SnRhNiLaAs (P4/nmm, no. 129) by r2SCAN -> field gradient Vzz (As) 0.81 ×10²¹ V/m², field gradient's asymmetry (As) 0.00, quadrupole coupling size (As) 6.13 MHz, highest NQR line (As) 3.06 MHz
La2CuAu3Si4 (P-4m2) by r2SCAN -> field gradient Vzz (La) 4.70 ×10²¹ V/m², field gradient's asymmetry (La) 0.06, quadrupole coupling size (La) 23.4 MHz, highest NQR line (La) 5.02 MHz, field gradient Vzz (Cu) -2.49 ×10²¹ V/m², field gradient's asymmetry (Cu) 0.00